DFT results

- Sr-Zn-Al compound Sr2Zn5Al3 in P-4m2, tetragonal: r²SCAN interband ε2 (3 eV) 13, interband ε2 (5 eV) 4.1
- Mg-Au-Zn compound Mg2AuZn in Fm-3m, cubic: r²SCAN interband ε2 (3 eV) 2.2, interband ε2 (5 eV) 3.4
- Pd2Pt5P2 (palladium platinum phosphide) in P-1, triclinic: r²SCAN interband ε2 (0.5 eV) 79, interband ε2 (0.75 eV) 50, interband ε2 (1 eV) 36, interband ε2 (1.25 eV) 31, interband ε2 (1.5 eV) 28, interband ε2 (2 eV) 22
- Ta4C3N in Pm-3m, cubic: r²SCAN interband ε2 (0.5 eV) 64, interband ε2 (0.75 eV) 25, interband ε2 (1 eV) 19, interband ε2 (1.25 eV) 18, interband ε2 (1.5 eV) 21, interband ε2 (2 eV) 6.6